Computed values

Q: What does r2SCAN give for an O atom (bonded to 2 In and 1 Ga at 1.89 to 2.18 Å) in amorphous InGaZnO4 of low density (5.24 g/cm³) (defect-free, quenched sample 3) (remark: such values missed their lab check; a learned potential made the glass)?
A: The oxygen-17 quadrupolar coupling C_Q is 4.74 MHz and the EFG tensor asymmetry is 0.47.

Q: What does r²SCAN + Boltzmann transport give for NiSi(010) surface (MnP prototype) with one chlorine adatom per simulation cell (lateral cell area of 114 Å²) (remark: this method missed its lab check on pure metals)?
A: The fraction of drift momentum lost in surface scattering, 1 - p (0 if specular) is 0.582, the dρ/d(1/t) per surface in the thick-film limit, averaged over transport directions is 12.63 μΩ cm nm, the resistivity increase due to surface scattering times film thickness, per surface, for thick films carrying current along [100] is 9.41 μΩ cm nm, the resistivity increase due to surface scattering times film thickness, per surface, for thick films carrying current along [001] is 15.84 μΩ cm nm, the defect cross-section for diffuse scattering is 21.6 Å² and the Δ(ρt)/nd with nd in nm⁻² (clean surface as reference) is 4.67 μΩ cm nm.

Task: estimate the a collision-limit estimate on r²SCAN-D4//PBE0-D3(BJ) result for the gas-phase reaction TaBr5 → TaBr4 + Br (remark: not checked against measurements).
Answer: log10 of the upper limit to the high-pressure-limit rate constant (s⁻¹) at 200 °C -14.1, log10 of the upper limit to the high-pressure-limit rate constant (s⁻¹) at 300 °C -8.7 and log10 of the upper limit to the high-pressure-limit rate constant (s⁻¹) at 400 °C -4.9

Q: What does rev-vdW-DF2 give for the reaction (EtCp)* → cyclo[C(CHCH3)CHCHCHCH]* + H* on Rh(111) (remark: not checked against measurements)?
A: The reaction energy with each species adsorbed separately is -0.46 eV.

Q: What does optB88-vdW//rev-vdW-DF2 give for an adlayer of Cp on Si-terminated CoSi2(111) (1.12 nm² cell) (remark: not checked against measurements)?
A: The mean formation energy per adsorbate at 0.9 per nm², against CH4(g) and H2(g) is 5.47 eV, the mean formation energy per adsorbate at 1.8 per nm², against CH4(g) and H2(g) is 5.53 eV and the mean formation energy per adsorbate at 2.7 per nm², against CH4(g) and H2(g) is 5.57 eV.

Task: estimate the PBE0-D3(BJ) result for gaseous NbCl.
Answer: distance from the central Nb to the ligand Cl atom 2.289 Å, IAO partial charge of the central Nb atom 0.40 e and QTAIM atomic charge q(Nb) at the central atom 0.63 e

Task: estimate the transition-state theory on rev-vdW-DF2//r²SCAN+rVV10 result for (benzene)(1,3-cyclohexadiene)ruthenium adsorbed on a full inhibitor layer of acetic acid (bound by AcOH + OH* → C2H3O2* + H2O; 3.4 per nm²) on amorphous SiO2 with 4.1 OH per nm² (1.45 nm² cell, gas at 10 Pa) (remark: not checked against measurements; one patch of a glass that a learned potential made; the slab has a lower form; with estimated vibrations).
Answer: log10 of the equilibrium fractional coverage by the intact molecule at 250 °C, ignoring reactions -8.5

Q: What does r²SCAN-D4//ωB97X-D3(BJ) give for gaseous SeH(OiPr) (name: hydrido(isopropoxo)selenium) (remark: not checked against measurements; the ion is at best metastable)?
A: The adiabatic ionization energy (AIE) is 8.19 eV.

Q: What does transition-state theory on r²SCAN+rVV10 give for tetrakis(dimethylamido)hafnium adsorbed on a full inhibitor layer of 1-hexyne (bound by BuCCH → C6H9* + ½ H2; 6.1 per nm²) on clean Cu(111) (A = 1.48 nm², P = 10 Pa) (remark: not checked against measurements; with estimated vibrations)?
A: The log10 of the equilibrium fractional coverage by the intact molecule at 250 °C, ignoring reactions is -11.6.

Task: estimate the rev-vdW-DF2 result for adsorbed RuH2(PF3)3 on Al-terminated RuAl(100) (remark: this method missed its lab check).
Answer: reaction energy to form it from solid ruthenium and gaseous HF, PH3 and H2 -7.49 eV

Task: estimate the PBEsol ΔSCF on r²SCAN+rVV10 geometries result for a C atom (bonded to H, O and 2 C) of intact adsorbed AlMe2(OiPr) on p(2×2) asymmetric-dimer reconstruction of clean Si(100) (adsorption density 0.85 nm⁻²) (remark: its lab check passed, but had no case like this; at best metastable, as a reacted form is lower; less sure, as electrons probably drifted into a level that the hole pulls down).
Answer: C 1s core-electron binding energy (CEBE) from the adsorbate-free substrate's vacuum level on a scale anchored to one measured line 291.75 eV

Q: What does r²SCAN with spin–orbit coupling + Boltzmann transport with a constant mean free path give for Li7Pb2 [P-3m1, #164] (DFT-r2SCAN optimised crystal structure) (remark: the same calculation in r2SCAN missed its lab check; so anisotropic that a polycrystal's value can lie far from the mean)?
A: The ordinary Hall coefficient R0 at 295 K in a weak field parallel to a (negative for electron-like carriers) is 7.92 ×10⁻¹⁰ m³/C, the low-field ordinary RH (295 K, H ∥ c) is 11.3 ×10⁻¹⁰ m³/C and the orientationally averaged weak-field ordinary Hall coefficient at 295 K is 9.05 ×10⁻¹⁰ m³/C.

Task: estimate the ωB97M-V//ωB97X-D3(BJ) result for gaseous MgH(NMe2) (name: (dimethylamido)hydridomagnesium).
Answer: N 2p AO contribution to the ionized MO (vertical ionization) 77 %, H 1s AO contribution to the ionized MO (vertical ionization) 18 % and rms radius of the orbital vacated by ionization without geometry relaxation 1.5 Å

Q: What does r²SCAN-D4//ωB97X-D3(BJ) give for the vapor-phase elimination of atomic F from SnHF to give SnH (remark: not checked against measurements)?
A: The 0 K bond dissociation energy is 4.94 eV.

Q: What does transition-state theory on rev-vdW-DF2//r²SCAN+rVV10 give for (cyclopentadienyl)tris(dimethylamido)hafnium adsorbed on a full inhibitor layer of acetic acid (bound by AcOH → C2H3O2* + ½ H2; 7.4 per nm²) on clean W(110) (A = 1.48 nm², P = 10 Pa) (remark: not checked against measurements; with estimated vibrations)?
A: The log10 of the equilibrium fractional coverage by the intact molecule at 250 °C, ignoring reactions is -11.2.

Task: estimate the PBE0-D3(BJ) result for gaseous ScPhCl2.
Answer: μ 3.91 D, energy of the highest-lying occupied molecular orbital -7.83 eV, computed HOMO-LUMO separation 5.50 eV, E_ZPE 241.0 kJ/mol, standard molar entropy at 298 K 432 J/(mol K) and strongest IR band position (harmonic) 474 cm⁻¹

Q: What does r²SCAN on HSE06 geometries give for a N substitutional (N_C) in diamond (C) (charge 0, spin 1/2, about C3v symmetry, nucleus: C with 4 C at 1.54 to 1.55 Å, 2.52 Å from the atom with the most spin, mean of 6 alike)?
A: The N↑ − N↓ in the atom's Voronoi cell is 0.009 electrons.

Task: estimate the PBEsol on rescaled r²SCAN geometries result for WC [P-6m2, #187].
Answer: bulk DOS at the Fermi level 0.150 states/(eV atom)

Task: estimate the r²SCAN+rVV10 result for a surface Ru atom (bonded to H and 9 Ru; level with the adsorbate-free surface's top heavy atom; one of 6 alike) beside reacted AsH3 (split into As (on Ru) and 3 × H (on Ru)) on clean Ru(0001) (adsorption density 0.99 nm⁻²) (remark: other products may be lower).
Answer: Ru-H bond distance 1.93 Å, lower end of the Ru–Ru bond-length range 2.58 Å and d_max(Ru–Ru) 2.72 Å

Task: estimate the HSE06-D3//r²SCAN+rVV10 result for MeSH adsorbed on bare α-Al2O3(0001) (molecular adsorption, coverage 0.73 nm⁻²) (remark: not checked against measurements).
Answer: adsorption energy (negative if bound) -1.43 eV

Q: What does r2SCAN give for a Ga atom (bonded to 6 O; 4.00 Å from the defect) at an O vacancy holding one H (charge +1; as H on metal; the missing O was bonded to 2 In and 1 Zn; nearest metals In at 1.8 Å, Zn at 1.9 Å, In at 2.1 Å, In at 3.3 Å and Zn at 3.4 Å) in amorphous mixed oxide of indium, gallium and zinc in the atomic proportions 3:1:1 (remark: not checked against measurements; a learned potential made the glass; includes a lasting rearrangement of the glass; without the cell's charged background, about 0.2 eV higher per unit of positive charge; with the core hole its sign may differ)?
A: The initial-state ΔBE(Ga 1s) vs. the Ga mean in the defect-free film is -0.18 eV and the initial-state Ga 1s core-level binding energy shift relative to the same atom in the defect-free structure is 0.01 eV.

Task: estimate the detailed balance with unit sticking on r²SCAN+rVV10//rev-vdW-DF2 result for adsorbed (CH3)3CNH2 on Si-terminated Mo5Si3(110) (remark: the same calculation in rev-vdW-DF2 missed its lab check on binding energies).
Answer: log₁₀ of the desorption rate coefficient in s⁻¹ at 200 °C 6.4, log₁₀ of the desorption rate coefficient in s⁻¹ at 300 °C 8.2 and log₁₀ of the desorption rate coefficient in s⁻¹ at 400 °C 9.5

Task: estimate the HSE06 on r²SCAN+rVV10 geometries result for the P21/c monoclinic phase of ZrO2 with Nd dopants at 6.25% of cation sites and charge-neutralizing O vacancies at 1.56% of sites (σ = 0, single SQS configuration, Zr30Nd2O63) (remark: not checked against measurements; 4f levels left out).
Answer: computed band gap (counting any defect levels) 4.95 eV

Q: What does rev-vdW-DF2 give for the Ni(CO)4/NiAl(110) adsorption system (Al/Ni-terminated, 12.8 Al/nm² preadsorbed) (supercell area of 0.94 nm²) (remark: the surface itself rearranges; an adsorbed state may be short-lived)?
A: The adsorbate-induced work function change is 0.21 eV and the top harmonic vibrational frequency of the adsorbed species is 2044 cm⁻¹.

Q: What does r2SCAN give for an O atom (bonded to 2 In and 1 Ga; 2.60 Å from the defect) at an O vacancy holding two H (charge 0; as two H on metals; the missing O was bonded to 1 In and 2 Ga; nearest metals Ga at 1.9 Å, Ga at 2.0 Å, In at 2.2 Å, In at 3.5 Å and Ga at 3.7 Å) in amorphous indium gallium oxide with an atomic In:Ga ratio of 1:1 (remark: not checked against measurements; a learned potential made the glass; with the core hole its sign may differ)?
A: The initial-state ΔBE(O 1s) vs. the O mean in the defect-free film is -0.27 eV and the initial-state O 1s core-level binding energy shift relative to the same atom in the defect-free structure is -0.12 eV.

Task: estimate the PBEsol on HSE06 geometries result for a complex of a H interstitial and a Mg-on-Hf substitution (H_i–Mg_Hf) in monoclinic HfO2 (q = 0, S = 1/2, approximately C1 symmetry) (remark: this charge is never the stable one).
Answer: net unpaired spin on all hydrogen atoms combined 0.00 electrons, net unpaired spin on all hafnium atoms combined -0.02 electrons, net unpaired spin on all magnesium atoms combined 0.00 electrons and net unpaired spin on all oxygen atoms combined 1.02 electrons

Q: What does DD-PBE0 on r²SCAN+rVV10 geometries give for the anatase polymorph of TiO2 with 1 Y and 1 Ta incorporated substitutionally at Ti sites for every 8 formula units (lowest-energy configuration found, zero stress, space group P1) (remark: not checked against measurements)?
A: The computed band gap is 3.67 eV.

Q: What does RPBE give for S diffusion in the Σ9 symmetric tilt grain boundary of fcc Ag with (221) boundary plane and [1-10] tilt axis (remark: the same calculation in r2SCAN missed its lab check)?
A: The substitutional sulfur energy relative to the most stable sulfur state there is 0.00 eV, the energy of substitutional S paired with an Ag-site vacancy, relative to the lowest-energy S state there is 0.19 eV and the relative energy of the S interstitial or interstitialcy, referenced to the most stable S state there is 0.12 eV.

Task: estimate the PBE0-D3(BJ)//ωB97X-D3(BJ) result for the gas-phase dissociative ionization e⁻ + Ga(OEt)2 → Ga(OEt)⁺ + OEt + 2 e⁻ (remark: not checked against measurements; a structure keeps a stray imaginary mode).
Answer: thermochemical reaction threshold ΔE(0 K) 10.14 eV

Task: estimate the G0W0 from r²SCAN + r²SCAN relaxation energies result for Mo on La's site in hexagonal La2O3 [P-3m1] (remark: less sure for a partly filled d or f shell; r2SCAN misplaces the host's 4f levels; the host's gap may be too narrow; not converged with the cell's size; not checked against measurements).
Answer: trap level Et − Ev (+2/+3) 2.41 eV

Q: What does ωB97M-V//PBE0-D3(BJ) give for the gas-phase reaction BMe2(O2CH) → BHMe2 + CO2 (remark: not checked against measurements)?
A: The reaction enthalpy at 298 K is 80.5 kJ/mol, the Gibbs free energy change of the reaction at 298 K and 1 bar is 29 kJ/mol, the Gibbs free energy change of the reaction at 500 K and 1 bar is -5 kJ/mol and the Gibbs free energy change of the reaction at 700 K and 1 bar is -38 kJ/mol.

Task: estimate the ωB97M-V//ωB97X-D3(BJ) result for the gas-phase dissociative electron attachment e⁻ + BH2(NHtBu) → BH(NHtBu) + H⁻ (remark: not checked against measurements).
Answer: thermochemical reaction threshold ΔE(0 K) 3.77 eV